Computed values

r²SCAN gives Mo4Zn5Ga5 [Cmmm] (spin-orbit: if heavy) an Allen-Dynes logarithmic average frequency ωln (r2SCAN, any SOC correction included) of 16.6 meV, a London magnetic penetration depth of the defect-free crystal (r2SCAN plus any SOC correction) of 85 nm, a clean-limit coherence length (r2SCAN, with any SOC correction) of 240 nm, a relative width of the superconducting gap distribution on the Fermi surface in r2SCAN, with any spin-orbit coupling correction of 109 % and a product λ⟨ω²⟩ of EPC constant and mean square phonon frequency in r2SCAN, with any SOC correction of 183 meV².